a-InGaZnO4 (low density, 5.53 g/cc), O atom (bonded to 2 Ga and 1 Zn; 2.81 Å from the defect) at interstitial H (charge -1; as H on metal; nearest metals Zn at 1.8 Å, In at 1.9 Å, Ga at 2.6 Å, Zn at 2.7 Å and Ga at 3.4 Å) by r2SCAN meta-GGA (remark: not checked against measurements; a learned potential made the glass; usually not the lowest form at this charge; without the cell's charged background, about 0.2 eV higher per unit of positive charge; with the core hole its sign may differ) => initial-state O 1s core-level binding energy shift relative to the O average in the defect-free film 0.18 eV, defect-induced initial-state shift in the O 1s binding energy of the same atom -0.12 eV
a-InGaZnO (In:Ga:Zn = 2:1:1), O atom (bonded to 3 In and 1 Ga; 2.61 Å from the defect) at an O vacancy holding one H (charge +1; as H on metal; the missing O was bonded to 2 In, 1 Ga and 1 Zn; nearest metals In at 2.1 Å, Zn at 2.2 Å, In at 2.2 Å, Ga at 2.5 Å and Zn at 3.0 Å) by r2SCAN meta-GGA (remark: not checked against measurements; a learned potential made the glass; without the cell's charged background, about 0.2 eV higher per unit of positive charge; with the core hole its sign may differ) => initial-state O 1s core-level binding energy shift relative to the O average in the defect-free film 0.51 eV, defect-induced initial-state shift in the O 1s binding energy of the same atom 0.11 eV